{"compound": "Si: silicon with 2 Sb added and 1 Si removed, in charge state +1, structure 6db6e7", "method": "PBEsol", "total energy change from the initial state [eV]": 0.02}